First-principles data

(100)-oriented Na2Sr2O6 surface (space group #199) | DFT (r2SCAN) (remark: perhaps lowered by a distortion) | E_surf: 0.67 J/m^2
RuOsP (space group Pnma), (210) surface | DFT (r2SCAN) | E_surf: 1.82 J/m^2
(101)-oriented Sn16Cd7MoMg8As32 surface (space group #81) | r²SCAN+rVV10 | E_surf: 0.73 J/m^2
(001)-oriented IrNiSi2 surface (space group #31), spin-restricted | r²SCAN+rVV10 | E_surf: 2.40 J/m^2